DFT results

Within r2SCAN+rVV10, Cs₄SnS₄ (space group P4₂/nmc, tetragonal) is found to have a distance to the next valence band of 0.00 eV.

Rb2AsBr5 (space group I4mm) was studied in r2SCAN+rVV10 shifted to the HSE06 gap, where its refractive index at 589 nm (across c) equals 2.16 and its refractive index at 589 nm (along c) equals 1.86.

NaBa₂Ag₂ (space group P4/mbm, tetragonal) was studied in r²SCAN, where its electrons per atom (filled shells, Ba 5p) equals 6.0, its band centre from the Fermi level (filled shells, Ba 5p) equals -14.52 eV, its electrons per atom (filled shells, Ag 4d) equals 9.9 and its band centre from the Fermi level (filled shells, Ag 4d) equals -4.95 eV.

VRuRhAl (space group F-43m, cubic) was studied in r²SCAN, where its mean Bader basin volume (V) equals 9.2 Å³, its mean Bader basin volume (Ru) equals 19.6 Å³, its mean Bader basin volume (Rh) equals 19.4 Å³ and its mean Bader basin volume (Al) equals 5.3 Å³.

Within r2SCAN+rVV10, NaAg₂HfF₈ (space group P2/m, monoclinic) is found to have a distance to the next valence band of its spin of 0.34 eV.

CrFe₂Ir (space group I-4m2, tetragonal) was studied in r²SCAN, where its sizes of spin moments (with spin-orbit coupling, Cr) equals 2.78 μB, its sizes of spin moments (with spin-orbit coupling, Fe) equals 2.96 μB, its sizes of spin moments (with spin-orbit coupling, Ir) equals 0.42 μB and its net spin moment (with spin-orbit coupling) equals 3.17 μB per formula unit.

Within r²SCAN, ScAgZn₁₄ (space group Amm2, orthorhombic) is found to have an absorption of a small sphere in water (400 to 700 nm) of 7.8 μm²/μm³ and an absorption of a small sphere in water (700 to 1350 nm) of 2.5 μm²/μm³.

Tl2NiHfO6 (space group R3) was studied in r2SCAN+U, where its mean Bader basin volume (Tl) equals 16.0 Å³, its mean Bader basin volume (Ni) equals 8.9 Å³, its mean Bader basin volume (Hf) equals 9.9 Å³ and its mean Bader basin volume (O) equals 12.4 Å³.

Within r²SCAN, KEu₂Si₄O₁₀F (space group P2₁/c, monoclinic) is found to have a distance to the next valence band of its spin of 0.00 eV.

Within r²SCAN, LaMg₉Ag₂ (space group I4₁/amd, tetragonal) is found to have a permittivity at 633 nm (ε1) of -16 and a permittivity at 633 nm (ε2) of 16.

Within r²SCAN, NaBrO₄·H₂O (space group C2/c, monoclinic) is found to have a mean electron effective mass of 0.87 electron masses.

Nb₂NiS₆ (space group C2/m, monoclinic) was studied in r2SCAN+rVV10, where its formation energy equals -0.97 eV per atom.

CsCeCl₅ (space group C2/c, monoclinic) was studied in HSE06, where its calculated band gap equals 2.92 eV.

Within r²SCAN, Zr₃Rh₂PdZnIn₂ (space group Amm2, orthorhombic) is found to have a mean interband ε2 from 800 to 2500 nm of 31.

V3Te4 (space group P63/m) was studied in r2SCAN+rVV10, where its bulk modulus equals 38 GPa.

Within r²SCAN, Sr2IrAgC (space group P4/mmm) is found to have a field gradient Vzz (Sr) of -12.9 ×10²¹ V/m², a field gradient's asymmetry (Sr) of 0.17, a quadrupole coupling size (Sr) of 94.8 MHz, a highest NQR line (Sr) of 15.8 MHz, a field gradient Vzz (Ag) of -1.90 ×10²¹ V/m² and a field gradient's asymmetry (Ag) of 0.00.

Within r²SCAN, Rh₄PtZn₂Ga (space group P4/mmm, tetragonal) is found to have a states at Fermi level with spin-orbit coupling of 0.89 per eV per atom.

Within r²SCAN, SrCu₅Ge₂ (space group Immm, orthorhombic) is found to have a wavelength (dip in reflectance) of 390 nm and a reflectance (dip in reflectance) of 36 %.

RbZn(SO₄)Cl (space group P2₁/c, monoclinic) was studied in r²SCAN, where its mean Bader charge (Rb) equals 0.91 e, its mean Bader charge (Zn) equals 1.35 e, its mean Bader charge (S) equals 4.08 e, its mean Bader charge (Cl) equals -0.68 e and its mean Bader charge (O) equals -1.41 e.

C₃₂H₃₆Al₂Cl₂CrN₂S₂ (space group P-1, triclinic) was studied in r2SCAN+rVV10, where its quadrupole coupling size (Cr) equals 17.8 MHz, its highest NQR line (Cr) equals 10.2 MHz, its field gradient Vzz (Al) equals -7.94 ×10²¹ V/m², its field gradient's asymmetry (Al) equals 0.76, its quadrupole coupling size (Al) equals 28.1 MHz and its highest NQR line (Al) equals 7.74 MHz.

Within r²SCAN, MgRh (space group C2/m, monoclinic) is found to have a mean Bader basin volume (Mg) of 5.5 Å³ and a mean Bader basin volume (Rh) of 24.9 Å³.

PaSnN (space group P4/nmm, tetragonal) was studied in r²SCAN, where its permittivity at 633 nm (ε1) equals 5.5 and its permittivity at 633 nm (ε2) equals 23.

Within r²SCAN, Ca₂Pd₄Sn₃As (space group P-4m2, tetragonal) is found to have a nearest neighbours (Pd–Sn) of 2.61 Å, a nearest neighbours (Pd–As) of 2.64 Å and a nearest neighbours (Ca–Pd) of 3.44 Å.

La₈RuIrPt₂ (space group P2/m, monoclinic) was studied in r²SCAN, where its formation energy equals -0.67 eV per atom.

Within r2SCAN shifted to the HSE06 gap, CaPd₃Ti₄O₁₂ (space group Im-3, cubic) is found to have a direct absorption at 589 nm of 0.00 per μm and an efficiency of an ideal solar cell 0.5 μm thick by direct absorption of 17.7 %.

InGaAl₂O₆ (space group C2/c, monoclinic) was studied in r²SCAN, where its electrons per atom (filled shells, Ga 4p) equals 0.7, its band centre from the valence band top (filled shells, Ga 4p) equals -3.68 eV, its electrons per atom (filled shells, Al 3p) equals 0.7, its band centre from the valence band top (filled shells, Al 3p) equals -3.61 eV, its electrons per atom (filled shells, O 2p) equals 5.1 and its band centre from the valence band top (filled shells, O 2p) equals -2.65 eV.

artroeite (PbAl(OH)₂F₃) was studied in r2SCAN+rVV10 shifted to the HSE06 gap, where its refractive index at long wavelengths equals 1.70, its electronic permittivity equals 2.89, its refractive index at 589 nm equals 1.72, its birefringence at long wavelengths equals 0.019, its birefringence at 589 nm equals 0.023 and its Abbe number equals 46. Measurements on PbAl(OH)2F3 (P-1) find a refractive index of 1.682 (artroeite, single crystal, at 589 nm, middle principal value).

Within r²SCAN, ScMgZn₂ (space group Cmcm, orthorhombic) is found to have a reflectance (450 nm) of 50 %, a reflectance (550 nm) of 50 %, a reflectance (633 nm) of 57 % and a reflectance (650 nm) of 58 %.

Within r²SCAN, Zr6CoGa2 (space group P-62m) (remark: metallic, and in good metals electrons carry most of the heat) is found to have a bulk over shear modulus of 2.02, a longitudinal sound speed of 5.22 km/s, a transverse sound speed of 2.85 km/s, a mean sound speed of 3.17 km/s, a Debye temperature of 349 K and a minimum lattice thermal conductivity of 0.83 W/(m K).

Within r2SCAN+U, SrLaTi2O6 (space group Pc) is found to have a field gradient Vzz (Sr) of -3.71 ×10²¹ V/m², a field gradient's asymmetry (Sr) of 0.57, a quadrupole coupling size (Sr) of 27.4 MHz, a highest NQR line (Sr) of 4.44 MHz, a field gradient Vzz (La) of -9.22 ×10²¹ V/m² and a field gradient's asymmetry (La) of 0.56.

CsNaThCl6 (space group P-31c) was studied in r2SCAN+rVV10, where its distance to the next valence band equals 0.00 eV.

Within r2SCAN+rVV10, BiMn₄Se₈ (space group R-3m, rhombohedral) is found to have a site moments (Bi) of 0.15 μB.